Simulation summary

- Sc2ZrN3 (#164), (10-10) surface plane, 11.0 Å thick film: optB88-vdW (remark: doubtful: it includes the strain energy of another functional's geometry) specific surface energy 3.08 J/m2
- Mg3SSe2 (Cc), (010) surface, 12.4 Å film: r2SCAN+rVV10 (remark: doubtful: it includes the strain energy of another functional's geometry) specific surface energy 0.69 J/m2